crystal, system, method, remark, result
electron-impact cracking of AsFBr₂ gas to AsFBr⁺ + Br + 2e⁻, -, PBE0-D3(BJ)//ωB97X-D3(BJ), not checked against measurements, thermochemical threshold energy at 0 K 11.44 eV
Be/Si co-doped rocksalt AlN with 12.5% Be and 12.5% Si on the cation sites, "fully relaxed Al₃₆Be₆Si₆N₄₈ supercell, one special quasi-random structure", r2SCAN, the same calculation in r2SCAN+rVV10 missed its lab check, energy relative to the wurtzite phase 449.5 meV per formula unit